Within rev-vdW-DF2//r2SCAN+rVV10, the reaction SnCl4 → SnCl3* + Cl* on dimerized Si(100)-(2×1) surface saturated with one H atom per dimer atom (1.18 nm² cell) (remark: r2SCAN+rVV10 missed its lab check on barriers; an approximate top, which may be no true saddle) is found to have an activation barrier (from the adsorbed state) of 1.13 eV and a transition-state energy (relative to the separated reactants) of 0.77 eV.